DFT results

According to r²SCAN+U, BaV₃O₈ (P2₁/m) (gap: HSE06, wavelength: 365, thickness: 500) has a theoretical E_P at the smallest direct gap of 0.11 eV.

At the anisotropic Eliashberg theory in PBEsol level, Sn₄P₃ (R3̄m) shows a T_c obtained by solving the anisotropic Eliashberg equations of 0.3 K.

At the DFT (r2SCAN) level, the (112) surface of NbCuSi (P4/nmm) shows a surface formation energy of 2.26 J/m2.

At the DFT (r2SCAN) level, W3Mn2 (P4/mmm) shows a theoretical energy gap of 0.00 eV.